First-principles data

BaNiS2 (P4/nmm)
functional: r²SCAN
mean Bader basin volume V_Bader of Ba: 25.6 Å3
mean Bader basin volume V_Bader of Ni: 11.4 Å3
mean Bader basin volume V_Bader of S: 26.3 Å3

FrK2Cu3As2 (R-3m)
functional: r2SCAN+rVV10
mean Bader basin volume V_Bader of Fr: 39.4 Å3
mean Bader basin volume V_Bader of K: 20.6 Å3
mean Bader basin volume V_Bader of Cu: 20.0 Å3
mean Bader basin volume V_Bader of As: 32.8 Å3